{"formula": "InGaZnO4 (R3m) containing 3.1×10²¹ cm⁻³ of Y_In defects (25% of In sites)", "case": "crystal with separate Ga and Zn layers, neutral dopants in a periodic supercell, undoped r2SCAN lattice parameters, without SOC", "xc": "LAK on r²SCAN geometries", "remark": "not checked against measurements", "host-band free-carrier count per dopant": 0.00}
{"formula": "Si(100)-(2×1), with one OH and one H on each dimer, and every OH on the same side of the row", "case": "aniline adsorbed, 1.18 nm² cell, gas at 10 Pa", "xc": "transition-state theory on r²SCAN+rVV10", "remark": "not checked against measurements", "log10 θ_eq of the intact molecule at 250 °C, neglecting reactions": -7.0}
{"formula": "CH2CHCCH adsorbed on Si-terminated PtSi(011) (axes b < a < c)", "xc": "detailed balance with unit sticking on RPBE//rev-vdW-DF2", "remark": "the same calculation in rev-vdW-DF2 missed its lab check on binding energies", "log10(k_des/s⁻¹) at 200 °C": -3.1, "log10(k_des/s⁻¹) at 300 °C": 0.7, "log10(k_des/s⁻¹) at 400 °C": 3.3}
{"formula": "dissociation of an isolated NbO(OH)3 molecule into Nb(OH)3 and O⁻ upon capture of a free electron", "xc": "r²SCAN-D4//ωB97X-D3(BJ)", "remark": "not checked against measurements; a ground state's spin is unsure", "thermochemical threshold E_th(0 K) [eV]": 6.77}
{"formula": "amorphous In-Ga-Zn oxide (In:Ga:Zn = 4:2:3)", "case": "O atom (bonded to 3 In and 1 Ga; 3.76 Å from the defect) at an O vacancy holding one H (charge +1; as H on metal; the missing O was bonded to 2 In and 2 Zn; nearest metals Zn at 1.8 Å, Zn at 1.9 Å, In at 2.0 Å, In at 2.6 Å and In at 3.7 Å)", "xc": "HSE06 on r²SCAN geometries", "remark": "such values missed their lab check; a learned potential made the glass", "¹⁷O quadrupole coupling constant (C_Q) [MHz]": 2.40}
{"formula": "amorphous In-Zn-O with In:Zn = 1:1", "case": "In atom (bonded to 6 O; 3.56 Å from the defect) at interstitial H (charge +1; as a hydroxyl; nearest metals Zn at 2.5 Å, In at 2.6 Å, In at 2.6 Å, Zn at 2.6 Å and Zn at 2.9 Å)", "xc": "LAK on r²SCAN geometries", "remark": "such values missed their lab check, which had only other elements; a learned potential made the glass; includes a lasting rearrangement of the glass; the sign means little, as η is near 1", "indium-115 quadrupolar coupling C_Q [MHz]": -174}
{"formula": "MoOF⁺ formation from gas-phase MoOF2 (e⁻ + MoOF2 → MoOF⁺ + F + 2e⁻)", "xc": "CCSD(T)//ωB97X-D3(BJ)", "remark": "not checked against measurements; some of this molecule's thresholds have a large triples correction", "thermochemical threshold E_th(0 K) [eV]": 14.04}
{"formula": "gaseous triethoxoantimony (Sb(OEt)3)", "case": "O atom (bonded to C and Sb; one of 3 alike), molecule in isolation", "xc": "HSE06 ΔSCF on r²SCAN+rVV10 geometries", "remark": "its lab check passed, but lacked some of these elements", "O 1s XPS binding energy on the vacuum scale with single-line experimental calibration [eV]": 536.93, "O 1s CLS relative to O coordinated to 2 H in an isolated H2O molecule [eV]": -2.97}
{"formula": "PtAl", "sg": "P213, #198", "case": "Pt-on-Al antisite defect", "xc": "r²SCAN + dilute-defect thermodynamics", "remark": "not checked against measurements", "effective defect formation energy in the stoichiometric compound at low temperature [eV]": 1.56}
{"formula": "hydrogenated amorphous silicon carbon nitride (SiCN:H) with 39 at.% H (model composition Si36N22C28H54)", "case": "reaction Si-CH3 + H2S → Si-SH + CH4 of one molecule with one Si-CH3 bond, at one 1.87 Å bond picked for a low product, with the attacked Si bonded to 2 N and 2 C, and the leaving C to 3 H and 1 Si at angles of 109°, 110° and 114° to the bond, before the molecule comes", "xc": "r²SCAN+rVV10", "remark": "the glass is a bond-switching model", "net charge on the attacked Si by Bader partitioning [e]": 2.90, "net atomic charge of the leaving C from Bader analysis [e]": -0.70}
{"formula": "amorphous In-Ga-Zn oxide (In:Ga:Zn = 10:1:1)", "case": "O atom (of those within 4 Å) whose 1s level changes most at an O vacancy (charge 0)", "xc": "r²SCAN with a full core hole", "remark": "such values missed their lab check; a learned potential made the glass; most sites may ionize in a larger cell; some sites include a lasting rearrangement of the glass", "O K-edge XAS onset energy averaged over 14 sites (at a cross section of 0.25 Mb, broadened by 1 eV, aligned to the experimental ZnO peak) [eV]": 531.27, "O K-edge XAS leading-edge position at a cross section of 0.25 Mb, minimum over 14 absorbing sites, with 1 eV broadening and energies calibrated to the measured ZnO peak [eV]": 530.85, "highest O K-edge XAS onset energy among 14 sites (at a cross section of 0.25 Mb, broadened by 1 eV, aligned to the experimental ZnO peak) [eV]": 531.55, "site-to-site variation in the oxygen K-edge onset (1σ, 14 sites) [eV]": 0.19, "average O K-edge NEXAFS onset energy (3 sites each bonded to 2 In and 1 Ga, 0.25 Mb cross-section criterion, 1 eV broadening, aligned using the experimental ZnO peak) [eV]": 531.34, "O K-edge XAS onset energy averaged over the 5 sites coordinated by 4 In (at a cross section of 0.25 Mb, broadened by 1 eV, aligned to the experimental ZnO peak) [eV]": 531.17}
{"formula": "added W atom in a-TiSi", "case": "starting positions at the largest voids, after relaxation, mean over sites", "xc": "r2SCAN", "remark": "a learned potential made the glass", "QTAIM charge of W at the equilibrium position [e]": -0.34, "V_Bader(W) at the energy minimum [Å3]": 18.5, "on-site magnetic moment of tungsten in its relaxed configuration [Bohr magnetons]": 0.0, "nearest-neighbour distance from W at its equilibrium position [Å]": 2.43}
{"formula": "H-covered GaP(001)-2×2", "case": "reaction AsH3(g) + H* → AsH2* + H2(g) (exchange with a surface group; the molecule's H atom bonds to the surface group's H atom, and the rest of the molecule stays on the surface) at a surface P atom, one H on each dimer, 1.18 nm² cell", "xc": "HSE06-D3(BJ)//r²SCAN+rVV10", "remark": "not checked against measurements", "E_a from the adsorbed state [eV]": 1.42, "transition-state energy relative to the separated reactants [eV]": 1.02, "backward barrier from the adsorbed products [eV]": 0.75, "energetic span of the reaction path, desorption included (largest rise from any state to a later one) [eV]": 1.42}
{"formula": "isolated neutral Li–Zr diatomic system", "case": "pair energy minus the sum of the isolated-atom energies, lowest state found", "xc": "scalar-relativistic Hartree-Fock", "remark": "not checked against measurements", "interaction potential at an internuclear distance of 1.4 Å [eV]": 7.244, "interaction potential at an internuclear distance of 1.5 Å [eV]": 5.234, "interaction potential at an internuclear distance of 1.6 Å [eV]": 3.879, "interaction potential at an internuclear distance of 1.8 Å [eV]": 2.197, "interaction potential at an internuclear distance of 2 Å [eV]": 1.197, "interaction potential at an internuclear distance of 2.2 Å [eV]": 0.586}
{"formula": "Si0.5Ge0.5(100)-(2×1) with H-capped dimers (one H per dimer atom) and adsorbed BH3", "case": "0.82 intact molecules per nm²", "xc": "ωB97M-V//r²SCAN+rVV10", "remark": "not checked against measurements; one random arrangement of the alloy", "adsorption energy with respect to 1/2 B2H6(g) [eV]": 0.25}
{"formula": "gallium nitride", "case": "Ti interstitial defect, charge +2, spin 1, about C3v symmetry, nucleus: Ti with 6 N at 2.12 to 2.34 Å and 6 Ga at 2.34 to 2.65 Å, part of the defect and with the most spin", "xc": "DD-PBE0 on HSE06 geometries", "remark": "transition-metal guests' couplings missed their lab check; much of the isotropic part may be the PAW potential's error; the orbital term is left out, and may be large", "⁴⁷Ti Fermi contact term a_iso [MHz]": 28.8}